Q: What does LAK on r²SCAN geometries give for an O atom (neighbours Ga at 1.85 Å (which has 4 O), Ga at 1.86 Å (4 O), In at 2.13 Å (4 O); 2.95 Å from the defect) at an O vacancy (charge 0; the missing O was bonded to 3 In and 1 Ga; nearest metals In at 1.5 Å, In at 2.1 Å, Ga at 2.5 Å, In at 2.8 Å and Ga at 3.5 Å) in glassy InGaZnO4 (remark: such values missed their lab check; a learned potential made the glass)?
A: The quadrupole coupling C_Q of ¹⁷O is 6.05 MHz and the field-gradient asymmetry η is 0.39.